DFT results

A Pb_Hf center in monoclinic hafnium oxide (net spin moment: 0 μB for charge 0, 1 μB for charge -1) was studied in DD-r2SCAN (remark: one charge is never the lowest (negative U)), where its ε(0/1-) − E_v equals 3.81 eV and its E_c − ε(0/1-) equals 2.77 eV.

gaseous WI3 was studied in PBE0-D3(BJ), where its dipole moment (magnitude) equals 0.00 D, its energy of the highest occupied molecular orbital (HOMO) equals -6.36 eV, its calculated E_LUMO − E_HOMO equals 2.98 eV, its zero-point energy, E_ZPE equals 4.7 kJ/mol and its standard-state entropy at 298 K equals 397 J/(mol K).

Within DFT-r2SCAN, wurtzite ZnO with La on 8.33% of the cation sites and compensating vacancies on 4.17% of the cation sites (stress-free, one quasi-random Zn42La4O48 cell, single domain) (remark: not checked against measurements) is found to have a C11 of 177 GPa, a C12 of 106 GPa, a C13 of 95 GPa, a C33 of 197 GPa and a C44 of 31 GPa.

Within DD-PBE0 on HSE06 geometries, an As_Al center in wurtzite aluminum nitride (P6_3mc, No. 186) (charge -1, spin 1/2, about Cs symmetry, nucleus: Al with 4 N at 1.83 to 1.91 Å, 3.42 Å from the atom with the most spin, mean of 2 alike) (remark: this charge is never the stable one; the isotropic part lacks core polarization) is found to have an isotropic ²⁷Al HFCC of -8.80 MHz and a ²⁷Al dipolar hyperfine coupling b (A_∥ = a_iso + 2b) of 0.45 MHz.